Calculated properties

At the DFT-PBE level, AlGaNP (space group Pm) (+2.25% [001]/[100] shear strain) shows a strain-induced change in total energy of 1.263 meV per atom and a shear stress τ of 1.139 GPa.
At the LAK level, rocksalt SnTe (space group Fm-3m) ((001) plane strained biaxially by -1%) shows a strain-induced change in total energy of 2.230 meV per atom and an average in-plane stress (σ_xx + σ_yy)/2 (tensile > 0) of -1.199 GPa.
According to PET-MAD-S 1.6 (machine-learned potential), In5Ga3 (space group Pmmm) (+2.25% shear strain between [001] and [010]) has a strain-induced change in total energy of 0.260 meV per atom and a shear stress τ of 0.133 GPa.
According to GFN1-xTB (tight binding), Ga5AlN6 (space group Cm) ((001) plane strained biaxially by -3.6%) has a strain-induced change in total energy of 19.13 meV per atom and an average in-plane stress (σ_xx + σ_yy)/2 (tensile > 0) of -6.862 GPa.
According to DFT-PBEsol, half-Heusler TiPtSn ((001) plane strained biaxially by -3%) has a strain-induced change in total energy of 23.40 meV per atom and an average in-plane stress (σ_xx + σ_yy)/2 (tensile > 0) of -6.400 GPa.
According to DFT-PBEsol, Ca2ZnO3 (space group Immm) ((001) plane strained biaxially by +2.4%) has a strain-induced change in total energy of 11.23 meV per atom and an average in-plane stress (σ_xx + σ_yy)/2 (tensile > 0) of 5.880 GPa.
According to DFT (LDA), In3Ga3NAs5 (space group Pm) (uniaxial strain ∥ [001]: -1.6%) has a strain-induced change in total energy of 2.250 meV per atom and a σ_uniaxial (tensile > 0) of -1.994 GPa.
According to DFT-PBEsol, Si5C3 (space group P-43m) (+3% biaxial strain in the (001) plane) has a strain-induced change in total energy of 20.29 meV per atom and an average in-plane stress (σ_xx + σ_yy)/2 (tensile > 0) of 8.441 GPa.
According to DFT-PBEsol, ordered Sc0.6In0.4N (space group I4/mmm) ((110) plane strained biaxially by -0.75%) has a strain-induced change in total energy of 1.738 meV per atom and an average in-plane stress (σ_xx + σ_yy)/2 (tensile > 0) of -3.027 GPa.
At the DFT-PBE level, ScGaO3 (space group C2/m) (-1.2% biaxial strain in the (010) plane) shows a strain-induced change in total energy of 3.307 meV per atom and an average in-plane stress (σ_xx + σ_yy)/2 (tensile > 0) of -3.353 GPa.
According to PET-MAD-S 1.6 (machine-learned potential), Cs3KAg2Sb2 (space group Pm) (-3% biaxial strain in the (001) plane) has a strain-induced change in total energy of 3.913 meV per atom and an average in-plane stress (σ_xx + σ_yy)/2 (tensile > 0) of -0.500 GPa.
At the DFT (LDA) level, MgBi (space group P-6m2) ((0001) plane strained biaxially by -2%) (remark: doubtful) shows a strain-induced change in total energy of 3.059 meV per atom.
At the PET-OMAD-S (machine-learned potential) level, ordered Sn0.25Si0.25Ge0.5 (space group R3m) ((0001) biaxial strain, ε_∥ = +3%, ε_⊥ = 0) shows a strain-induced change in total energy of 18.39 meV per atom and an average in-plane stress (σ_xx + σ_yy)/2 (tensile > 0) of 3.749 GPa.
According to PET-OMat-S (machine-learned potential), MnCoNi6 (space group Pmm2) (uniaxial strain ∥ [001]: +1.5%) has a strain-induced change in total energy of 1.766 meV per atom and a σ_uniaxial (tensile > 0) of 3.393 GPa.
According to SevenNet-l3i5+D3(BJ) (machine-learned potential), ordered Hf0.4Zr0.6O2 (space group R-3m) ((11-20) biaxial strain, ε_∥ = +3%, ε_⊥ = 0) has a strain-induced change in total energy of 32.43 meV per atom and an average in-plane stress (σ_xx + σ_yy)/2 (tensile > 0) of 14.88 GPa.
According to MACE-MPA-0 (machine-learned potential), Cd3S2Se (space group Cm) ((100) plane strained biaxially by -2.25%) has a strain-induced change in total energy of 4.959 meV per atom and an average in-plane stress (σ_xx + σ_yy)/2 (tensile > 0) of -1.288 GPa.
According to PET-OMat-S (machine-learned potential), Sn3C2Ge (space group P63mc) (-2.25% biaxial strain in the (0001) plane, other dimensions held) has a strain-induced change in total energy of 10.06 meV per atom and an average in-plane stress (σ_xx + σ_yy)/2 (tensile > 0) of -3.595 GPa.
According to rigid-ion Morse (force field), Sr2ZrTiO6 (space group Fm-3m) (uniaxial strain ∥ [111]: +1%) has a strain-induced change in total energy of 0.967 meV per atom and a σ_uniaxial (tensile > 0) of 2.363 GPa.
According to PET-OMat-S+D3(BJ) (machine-learned potential), GaAl4PAs4 (space group R3m) ((0001) biaxial strain, ε_∥ = +2%, ε_⊥ = 0) has a strain-induced change in total energy of 9.883 meV per atom and an average in-plane stress (σ_xx + σ_yy)/2 (tensile > 0) of 3.395 GPa.
At the PET-OMat-S (machine-learned potential) level, TiWO5 (space group Pmn21) (-0.8% biaxial strain in the (001) plane) shows a strain-induced change in total energy of 1.959 meV per atom and an average in-plane stress (σ_xx + σ_yy)/2 (tensile > 0) of -3.004 GPa.
At the MACE-MPA-0 (machine-learned potential) level, Fe3Mn6GeSi2 (space group P-3m1) (-2.25% biaxial strain in the (0001) plane, other dimensions held) shows a strain-induced change in total energy of 12.38 meV per atom and an average in-plane stress (σ_xx + σ_yy)/2 (tensile > 0) of -8.242 GPa.
According to PET-OMat-S (machine-learned potential), ordered GaAs0.6Sb0.4 (space group R3m) ((11-20) plane strained biaxially by +1.2%) has a strain-induced change in total energy of 2.691 meV per atom and an average in-plane stress (σ_xx + σ_yy)/2 (tensile > 0) of 1.330 GPa.
According to PET-MAD-S 1.6 (machine-learned potential), GeSi2O6 (space group C222) ((001) biaxial strain, ε_∥ = +1.6%, ε_⊥ = 0) has a strain-induced change in total energy of 5.886 meV per atom and an average in-plane stress (σ_xx + σ_yy)/2 (tensile > 0) of 3.977 GPa.
At the PET-OMat-S (machine-learned potential) level, NbMoO5 (space group Amm2) ((010) plane strained biaxially by +2%) shows a strain-induced change in total energy of 12.51 meV per atom and an average in-plane stress (σ_xx + σ_yy)/2 (tensile > 0) of 6.829 GPa.
At the MACE-MPA-0 (machine-learned potential) level, a sheet of FeCoO4 (+2% biaxial strain in its plane) shows a strain-induced change in total energy of 6.475 meV per atom and a mean in-plane stress (σ_xx + σ_yy)/2 (negative in compression) of 2.068 N/m.
According to MACE-MPA-0 (machine-learned potential), SnSi4Ge11 (space group Pm) (+1% biaxial strain in the (010) plane) has a strain-induced change in total energy of 2.132 meV per atom and an average in-plane stress (σ_xx + σ_yy)/2 (tensile > 0) of 1.446 GPa.
According to DFT (LDA), AlInGa6P2As6 (space group Cm) (+0.75% [100]/[010] shear strain) has a strain-induced change in total energy of 0.185 meV per atom and a shear stress τ of 0.353 GPa.
According to DFT (LDA), Na2CaSnO4 (space group C2/m) (-1.6% biaxial strain in the (010) plane) (remark: doubtful: it includes the strain energy of another functional's geometry) has a strain-induced change in total energy of -3.418 meV per atom.
At the Stillinger-Weber (force field) level, CdHg3Se2Te2 (space group Pm) ((001) plane strained biaxially by -3.6%) shows a strain-induced change in total energy of 19.05 meV per atom and an average in-plane stress (σ_xx + σ_yy)/2 (tensile > 0) of -2.701 GPa.
At the PET-OMat-S (machine-learned potential) level, Cd6S3SeTe2 (space group P3m1) ((11-20) plane strained biaxially by +3%) shows a strain-induced change in total energy of 11.19 meV per atom and an average in-plane stress (σ_xx + σ_yy)/2 (tensile > 0) of 2.003 GPa.
According to PET-MAD-S 1.6+D3(BJ) (machine-learned potential), ordered MoS0.25Se1.75 (space group Pm) (uniaxial strain ∥ [100]: +2.4%) has a strain-induced change in total energy of 5.792 meV per atom and a σ_uniaxial (tensile > 0) of 3.773 GPa.
According to PET-OMAD-S+D3(BJ) (machine-learned potential), Bi6TeSe5 (space group P3m1) (-1% biaxial strain in the (0001) plane) has a strain-induced change in total energy of 0.787 meV per atom and an average in-plane stress (σ_xx + σ_yy)/2 (tensile > 0) of -0.465 GPa.